Simulation summary

With HSEsol, we obtain for ordered Cs1.75Rb0.25HgGeTe4 (F222) a ΔHf of -0.63 eV per atom.
Calculations on LuTa3O9 (Pnma) with HSE06 yield a calculated smallest valence-to-conduction band separation at the same k-point of 4.29 eV.